According to BLYP, a 2D slab of Bi4Sb2S9 has a valence band maximum below the vacuum level of 5.73 eV. At the HSE06@PBE level, a sheet of W2SSe3 (C2/m) (2 layers) shows a valence band maximum below the vacuum level of 5.45 eV. According to DFT (LDA), a thin film exposing the (001) face of KCl (thickness: approx. 12 Å) has a valence band maximum below the vacuum level of 6.45 eV. According to HSE06@PBE, the (110) facet of Ga2AlSb3 (C222_1, #20) (5.8 Å thick layer) has a valence band maximum below the vacuum level of 4.59 eV. At the SCAN level, a (001) film of AgCl (about 11 Å thick, with Na for the outermost Ag) shows a valence band maximum below the vacuum level of 5.01 eV. According to DFT-PBE, the (100) facet of SnGeO4 (Cmmm, #65) (12.9 Å thick layer) has a valence band maximum below the vacuum level of 8.19 eV. At the HSE06@PBE level, the (11-20) facet of Cs2FI (R-3m, #166) (9.6 Å thick layer) shows a valence band maximum below the vacuum level of 5.85 eV. At the DFT-PBEsol level, the (0001) surface of Sc2O3 (R-3c) (4.7 Å film) shows a valence band maximum below the vacuum level of 3.97 eV. According to DFT-PBEsol, the (100) facet of In5PAs4 (I-4, #82) (19.1 Å thick layer) has a valence band maximum below the vacuum level of 4.43 eV. At the LDA+U level, the (100) facet of VNbO4 (I-4m2, #119) (7.7 Å thick layer) shows a valence band maximum below the vacuum level of 5.65 eV. According to AM05, the (11-20) facet of SrZn2Sb2 (P-3m1, #164) (9.0 Å thick layer) has a valence band maximum below the vacuum level of 3.55 eV. At the rev-vdW-DF2 level, the (11-20) facet of MnHgSeTe (P3m1, #156) (8.8 Å thick layer) (remark: not the ground state) shows a valence band maximum below the vacuum level of 4.92 eV. According to HSE06@PBE, a 2D slab of InGaSe2 (R3m, #160) (4 layers thick) (remark: doubtful) has a valence band maximum below the vacuum level of 5.86 eV. At the DFT-PBEsol level, the (11-20) surface of In2GaAl2As5 (R3m) (6.2 Å film) shows a valence band maximum below the vacuum level of 5.14 eV. According to HSE06@PBE, the (111) surface of fluorite CdF2 (Fm-3m) (15.6 Å film) has a valence band maximum below the vacuum level of 9.90 eV. Experiment gives CdF2 (Fm-3m) an ionisation energy of 11.7 eV (photoemission threshold, Ar-sputtered and annealed surface, UPS). According to PBE+D3(BJ)+SOC, the (10-10) surface of wurtzite GaP (P63mc) (10.1 Å film) has a valence band maximum below the vacuum level of 5.29 eV. Experimentally, GaP (F-43m) has an ionisation energy of 6.01 eV. At the TPSS level, the (110) facet of zinc-blende ZnO (9.8 Å thick layer) shows a valence band maximum below the vacuum level of 5.93 eV. When ZnO (P63mc) is measured, the ionisation energy is 7.3 eV (n-type, photoelectric emission). At the PBE+D3(BJ) level, a 2D slab of InGaSeTe (R3m, #160) (2 layers thick) (remark: doubtful) shows a valence band maximum below the vacuum level of 5.20 eV. According to HSE06@PBE, the (100) surface of Ga4AlPAs4 (Imm2) (4.0 Å film) has a valence band maximum below the vacuum level of 5.81 eV. According to DFT-PBEsol, the (100) facet of matlockite-type BaFCl (8.7 Å thick layer) has a valence band maximum below the vacuum level of 6.36 eV. According to DFT-r2SCAN, the (110) facet of AlAs (8.1 Å thick layer) has a valence band maximum below the vacuum level of 5.66 eV. Experimentally, AlAs (F-43m) has an ionisation energy of 6 eV. According to DFT-PBE, a sheet of Ga2SeS (remark: doubtful) has a valence band maximum below the vacuum level of 6.18 eV. At the DFT-PBE level, a thin film exposing the (100) face of RbAuS (~10 Å thick, outermost Au replaced by Tl) shows a valence band maximum below the vacuum level of 4.54 eV. According to DFT (LDA), a 2D slab of B2PN has a valence band maximum below the vacuum level of 5.27 eV. According to HSE06@PBE, a sheet of WMoSe4 (C2/m) (2 layers) has a valence band maximum below the vacuum level of 5.16 eV. According to DFT-PBEsol, the (110) facet of WSnS2Te2 (Imm2, #44) (10.7 Å thick layer) has a valence band maximum below the vacuum level of 4.91 eV. At the HSE06@PBE level, the (100) facet of PbSbO2Br (I4mm, #107) (5.9 Å thick layer) shows a valence band maximum below the vacuum level of 5.90 eV. At the DFT-HSE06 level, the (10-10) surface of wurtzite InN (P63mc) (12.2 Å film) shows a valence band maximum below the vacuum level of 5.58 eV. At the WC level, the (11-20) facet of Si3GeSn2 (P3m1, #156) (slab thickness 4.1 Å, H-passivated) shows a valence band maximum below the vacuum level of 4.93 eV. At the PBE+D4 level, a 2D slab of Ga6Se3Te2S (remark: doubtful) shows a valence band maximum below the vacuum level of 5.78 eV. At the vdW-DF-C09 level, the (110) facet of Rb3BrI2 (P4/mmm, #123) (6.0 Å thick layer) shows a valence band maximum below the vacuum level of 4.83 eV. According to PBE+D3(BJ), a sheet of BiSb3S3Te3 (Cm) (1 layer) (remark: doubtful) has a valence band maximum below the vacuum level of 4.90 eV.